r2SCAN gives an H atom (neighbours Zn at 1.77 Å (which has 3 O), In at 1.88 Å (4 O); nearest O at 2.80 and 2.83 Å) at an O vacancy holding one H (charge 0; as H on metal; the missing O was bonded to 1 In, 1 Ga and 1 Zn; nearest metals In at 1.7 Å, Zn at 2.2 Å, Zn at 3.2 Å, In at 3.4 Å and Ga at 3.4 Å) in InGaZnO₄ in a low-density amorphous state at 4.75 g/cm³ (remark: a learned potential made the glass; this form is never the stable one in HSE06) a s-like net spin within the atom's PAW radius of 0.007 electrons.

ωB97M-V//r2SCAN+rVV10 gives the reaction [C4H9S]* + Hf(NMe2)4 → NMe2* + [C4H9S]Hf(NMe2)3 (Hf(NMe2)4 = tetrakis(dimethylamido)hafnium) at a full inhibitor layer of butanethiol (bound by BuSH → C4H9S* + H*; 0.7 per nm²) on dried a-SiO₂ with strained, exposed Si sites and 1.4 free OH/nm² (1.45 nm² cell) (remark: not checked against measurements; an unconfirmed saddle; one patch of a glass that a learned potential made; the slab has a lower form) an apparent barrier (transition state vs. separated reactants) of -0.48 eV and an activation barrier relative to the adsorbed state of 1.79 eV.